{"compound": "chalcopyrite AgSe2Tl", "space_group": "#122", "method": "DFT (r2SCAN)", "remark": "without LO-TO splitting", "maximum zone-center phonon frequency (no LO-TO splitting) [1/cm]": 175}